Computed values

[DFT (r2SCAN)] Sr2Pd3AuAl4 in P-4m2: per-atom electron population of the occupied Pd(4d) states = 9.4, occupied Pd 4d band centre relative to E_F = -3.54 eV, per-atom electron population of the occupied Au(5d) states = 9.6, occupied Au 5d band centre relative to E_F = -5.50 eV, per-atom electron population of the occupied Al(3p) states = 2.3, occupied Al 3p band centre relative to E_F = -2.75 eV
[r2SCAN+U] pyrochlore cerium zirconate: per-atom electron population of the occupied O(2p) states = 4.9, occupied O 2p band center relative to the valence band maximum = -4.29 eV
[r2SCAN+rVV10] Dy5Sb3 in P6_3/mcm: per-atom electron population of the occupied Dy(5d) states = 2.2, occupied Dy 5d band centre relative to E_F = -2.02 eV, per-atom electron population of the occupied Sb(5s) states = 1.5, occupied Sb 5s band centre relative to E_F = -9.97 eV, per-atom electron population of the occupied Sb(5p) states = 3.7, occupied Sb 5p band centre relative to E_F = -3.24 eV
[DFT (r2SCAN)] La2Ir4SbAs3 in P-4m2: per-atom electron population of the occupied Sb(5s) states = 1.5, occupied Sb 5s band centre relative to E_F = -10.45 eV, per-atom electron population of the occupied Sb(5p) states = 3.1, occupied Sb 5p band centre relative to E_F = -4.60 eV, per-atom electron population of the occupied As(4s) states = 1.6, occupied As 4s band centre relative to E_F = -12.19 eV
[DFT (r2SCAN)] La3Pd2Ge7 in P2/m: per-atom electron population of the occupied La(5d) states = 2.2, occupied La 5d band centre relative to E_F = -2.75 eV, per-atom electron population of the occupied La(4f) states = 0.2, occupied La 4f band centre relative to E_F = -1.59 eV, per-atom electron population of the occupied Pd(4d) states = 9.2, occupied Pd 4d band centre relative to E_F = -3.95 eV
[DFT (r2SCAN)] ScPdSn in P-62c: per-atom electron population of the occupied Sc(3d) states = 1.8, occupied Sc 3d band centre relative to E_F = -2.16 eV, per-atom electron population of the occupied Pd(4d) states = 9.3, occupied Pd 4d band centre relative to E_F = -3.76 eV, per-atom electron population of the occupied Sn(5s) states = 1.4, occupied Sn 5s band centre relative to E_F = -8.01 eV
[r2SCAN+rVV10] Ca4Te3I2 in C2/m: per-atom electron population of the occupied Te(5s) states = 1.8, occupied Te 5s band center relative to the valence band maximum = -9.67 eV, per-atom electron population of the occupied Te(5p) states = 5.4, occupied Te 5p band center relative to the valence band maximum = -1.17 eV, per-atom electron population of the occupied I(5p) states = 5.7, occupied I 5p band center relative to the valence band maximum = -2.56 eV
[DFT (r2SCAN)] PZO in Pba2: per-atom electron population of the occupied Pb(6s) states = 1.8, occupied Pb 6s band center relative to the valence band maximum = -5.46 eV, per-atom electron population of the occupied Pb(6p) states = 0.9, occupied Pb 6p band center relative to the valence band maximum = -2.69 eV, per-atom electron population of the occupied Zr(4d) states = 1.8, occupied Zr 4d band center relative to the valence band maximum = -3.14 eV
[DFT (r2SCAN)] Na2MnScS4 in P2/m: per-atom electron population of the occupied Mn(3d) states = 5.2, occupied Mn 3d band centre relative to E_F = -3.46 eV, per-atom electron population of the occupied Sc(3d) states = 1.6, per-atom electron population of the occupied S(3p) states = 5.0, occupied S 3p band centre relative to E_F = -2.85 eV
[r2SCAN+rVV10] Cu2GaAlTe4 in I-42m: per-atom electron population of the occupied Te(5s) states = 1.7, occupied Te 5s band center relative to the valence band maximum = -11.96 eV, per-atom electron population of the occupied Te(5p) states = 4.5, occupied Te 5p band center relative to the valence band maximum = -3.47 eV
[r2SCAN+U] LuCo(CO3)2 in R-3: per-atom electron population of the occupied C(2p) states = 1.4, occupied C 2p band center relative to the valence band maximum = -9.73 eV, per-atom electron population of the occupied O(2p) states = 4.6, occupied O 2p band center relative to the valence band maximum = -6.80 eV
[DFT (r2SCAN)] WRu3 in Pmm2: per-atom electron population of the occupied W(5d) states = 4.8, occupied W 5d band centre relative to E_F = -2.96 eV, per-atom electron population of the occupied Ru(4d) states = 7.2, occupied Ru 4d band centre relative to E_F = -2.93 eV
[DFT (r2SCAN)] Mg3Au4Ga in P4/mmm: per-atom electron population of the occupied Au(5d) states = 9.8, occupied Au 5d band centre relative to E_F = -5.17 eV, per-atom electron population of the occupied Ga(4s) states = 1.5, occupied Ga 4s band centre relative to E_F = -6.54 eV, per-atom electron population of the occupied Ga(4p) states = 2.9, occupied Ga 4p band centre relative to E_F = -3.99 eV
[DFT (r2SCAN)] Mg8Ni2Ir in C2/m: per-atom electron population of the occupied Ni(3d) states = 9.2, occupied Ni 3d band centre relative to E_F = -1.52 eV, per-atom electron population of the occupied Ir(5d) states = 8.8, occupied Ir 5d band centre relative to E_F = -2.22 eV
[DFT (r2SCAN)] LaFeRhGe2 in I-4m2: per-atom electron population of the occupied La(5d) states = 2.2, occupied La 5d band centre relative to E_F = -2.74 eV, per-atom electron population of the occupied La(4f) states = 0.2, occupied La 4f band centre relative to E_F = -2.00 eV, per-atom electron population of the occupied Fe(3d) states = 6.6, occupied Fe 3d band centre relative to E_F = -3.04 eV
[r2SCAN+rVV10] C7H13ClOPdS in P-1: per-atom electron population of the occupied O(2p) states = 4.6, occupied O 2p band center relative to the valence band maximum = -3.27 eV, per-atom electron population of the occupied S(3p) states = 3.8, occupied S 3p band center relative to the valence band maximum = -3.61 eV, per-atom electron population of the occupied Cl(3p) states = 5.5, occupied Cl 3p band center relative to the valence band maximum = -2.93 eV